| crystal | space group | system | theory | remark | result |
|---|---|---|---|---|---|
| tetragonal BaZn2AlGe | No. 107 | neutral Zn vacancy (V_Zn), 25-atom supercell, elemental reference states | HSE06 | doubtful: it includes the strain energy of another functional's geometry | formation energy 1.17 eV |
| (10-10)-oriented HP-LaPdSn surface | - | 19.7 Å thick film | r²SCAN | - | work function 2.68 eV |